* rhombohedral AlF3(10-14)/tetragonal CuInSe2(110) interface: r2SCAN+rVV10 with HSE06 band edges band offset VBM(AlF3) − VBM(CuInSe2) -6.91 eV, band offset CBM(AlF3) − CBM(CuInSe2) 3.09 eV
* cubic InP(110)/tetragonal CdGeAs2(110) interface: r2SCAN+rVV10 with dielectric-dependent hybrid r2SCAN band edges (remark: not checked against measurements) band offset VBM(InP) − VBM(CdGeAs2) -0.47 eV, band offset CBM(InP) − CBM(CdGeAs2) 0.61 eV
* P43212 ZnP2(001) on P63/mmc BN(0001): r2SCAN+rVV10 with HSE06 band edges band offset VBM(ZnP2) − VBM(BN) 1.57 eV, band offset CBM(ZnP2) − CBM(BN) -1.83 eV
* rhombohedral Ge4As2Te7(0001)/rhombohedral SnSb2Te4(0001) interface: r2SCAN+rVV10 with HSE06 band edges band offset VBM(Ge4As2Te7) − VBM(SnSb2Te4) 0.20 eV
* cubic CuI(100)/tetragonal InGaAs2(001) [zincblende (100)] interface, fit 4: r2SCAN+rVV10 with HSE06 band edges (remark: not checked against measurements) band offset VBM(CuI) − VBM(InGaAs2) 0.03 eV, band offset CBM(CuI) − CBM(InGaAs2) 2.03 eV
* orthorhombic CsPbBr3(010)/monoclinic Al2O3(100) interface: r2SCAN+rVV10 with HSE06 band edges band offset VBM(CsPbBr3) − VBM(Al2O3) 2.68 eV
* cubic CdSe(110)/tetragonal CdZnTe2(100) [zincblende (110)] interface, fit 2: hybrid DFT (HSE06) (remark: not checked against measurements) band offset VBM(CdSe) − VBM(CdZnTe2) -0.93 eV, band offset CBM(CdSe) − CBM(CdZnTe2) -1.08 eV
* orthorhombic MgGeN2(010)/orthorhombic BiNbO4(010) interface: r2SCAN+rVV10 with HSE06 band edges band offset VBM(MgGeN2) − VBM(BiNbO4) 1.21 eV, band offset CBM(MgGeN2) − CBM(BiNbO4) 1.23 eV